{"compound": "V3Al2C", "space_group": "P4132", "method": "OFR2", "ΔE_f [eV per atom]": -0.47}
{"compound": "Sr4Au4BiSb", "space_group": "P4/m", "method": "optB88-vdW", "remark": "doubtful: it includes the strain energy of another functional's geometry", "ΔE_f [eV per atom]": -0.85}
{"compound": "MgAgInS3", "space_group": "Cm", "method": "DFT (PBEsol)", "ΔE_f [eV per atom]": -0.74}
{"compound": "AgCu3", "space_group": "R-3m", "method": "r2SCAN meta-GGA", "ΔE_f [eV per atom]": 0.10}
{"compound": "Mo3VSe7Te", "space_group": "P3m1", "method": "r2SCAN+D3(BJ)", "ΔE_f [eV per atom]": -0.71}
{"compound": "YFe4As2", "space_group": "P42/mnm", "method": "DFT (PBEsol)", "ΔE_f [eV per atom]": -0.50}
{"compound": "iron(II,III) sulfide", "space_group": "C2/m", "method": "PET-OMat-S (machine-learned potential)", "ΔE_f [eV per atom]": -0.41}
{"compound": "Sc8P4SeS3", "space_group": "Fmm2", "method": "SG4", "remark": "doubtful: it includes the strain energy of another functional's geometry", "ΔE_f [eV per atom]": -1.75}
{"compound": "TiCoAl4", "space_group": "Amm2", "method": "DFT (PBEsol)", "ΔE_f [eV per atom]": -0.35}
{"compound": "TiNb3C2P2", "space_group": "P3m1", "method": "DFT (PBEsol)", "ΔE_f [eV per atom]": -0.98}
{"compound": "Pt2SeS", "space_group": "P42", "method": "WC", "remark": "doubtful: it includes the strain energy of another functional's geometry", "ΔE_f [eV per atom]": -0.21}
{"compound": "Cs2MoO2S2", "space_group": "C2/c", "method": "HSE06 hybrid DFT", "ΔE_f [eV per atom]": -1.61}
{"compound": "Ba2Mg2SiGe", "space_group": "Pmc21", "method": "r2SCAN meta-GGA", "ΔE_f [eV per atom]": -0.51}
{"compound": "Pd7Sn7Pb", "space_group": "Pm", "method": "r2SCAN meta-GGA", "ΔE_f [eV per atom]": -0.41}
{"compound": "In2TiO3", "space_group": "Pnma", "method": "DFT (PBEsol)", "ΔE_f [eV per atom]": -1.93}
{"compound": "HfZr5P2As2", "space_group": "Cm", "method": "PET-OMat-S (machine-learned potential)", "ΔE_f [eV per atom]": -0.96}
{"compound": "FeNiZn2", "space_group": "P4/mmm", "method": "DFT-LDA", "remark": "doubtful: it includes the strain energy of another functional's geometry", "ΔE_f [eV per atom]": -0.12}
{"compound": "Cd4ZnHgS3Te3", "space_group": "Cm", "method": "HSE06 hybrid DFT", "ΔE_f [eV per atom]": -0.55}
{"compound": "La3Pt2In3", "space_group": "P-62m", "method": "r2SCAN meta-GGA", "ΔE_f [eV per atom]": -0.96}
{"compound": "CsO3", "space_group": "P21/c", "method": "r2SCAN meta-GGA", "remark": "doubtful: it includes the strain energy of another functional's geometry", "ΔE_f [eV per atom]": -0.61}
{"compound": "Sr2CoCuP2", "space_group": "P-6m2", "method": "MACE-MPA-0 (machine-learned potential)", "ΔE_f [eV per atom]": -0.74}
{"compound": "TaVCdBr6", "space_group": "Cm", "method": "DFT-LDA", "remark": "doubtful: it includes the strain energy of another functional's geometry", "ΔE_f [eV per atom]": -1.17}
{"compound": "Ca2SiTe4", "space_group": "Cmmm", "method": "HSE06 hybrid DFT", "remark": "doubtful: it includes the strain energy of another functional's geometry", "ΔE_f [eV per atom]": -0.88}
{"compound": "Cu2VS4", "space_group": "P-42m", "method": "DFT-LDA", "remark": "doubtful: it includes the strain energy of another functional's geometry", "ΔE_f [eV per atom]": -0.58}
{"compound": "CuCd2InS4", "space_group": "I-42m", "method": "DFT-LDA", "remark": "doubtful: it includes the strain energy of another functional's geometry", "ΔE_f [eV per atom]": -0.62}
{"compound": "Sc4Zr2Al2SiC", "space_group": "I4/mmm", "method": "r2SCAN meta-GGA", "ΔE_f [eV per atom]": -0.42}
{"compound": "CuIn2Sb2", "space_group": "P21/c", "method": "rev-vdW-DF2", "remark": "doubtful: it includes the strain energy of another functional's geometry", "ΔE_f [eV per atom]": 0.05}
{"compound": "beta-Co2As2O7", "space_group": "C2/m", "method": "HSE06 hybrid DFT", "ΔE_f [eV per atom]": -1.41}
{"compound": "Y4C2Te", "space_group": "R-3m", "method": "r2SCAN meta-GGA", "ΔE_f [eV per atom]": -0.81}
{"compound": "TaSnSSe3", "space_group": "Pm", "system": "two-dimensional crystal, 1L", "method": "PET-OMAD-S (machine-learned potential)", "remark": "doubtful: it includes the strain energy of another functional's geometry", "ΔE_f [eV per atom]": -0.58}
{"compound": "VIr2Zn", "space_group": "P4/mmm", "method": "OFR2", "remark": "doubtful: it includes the strain energy of another functional's geometry", "ΔE_f [eV per atom]": -0.43}
{"compound": "In5Ga3Te2Se6", "space_group": "Cm", "method": "PET-OMAD-S+D3(BJ) (machine-learned potential)", "ΔE_f [eV per atom]": -0.39}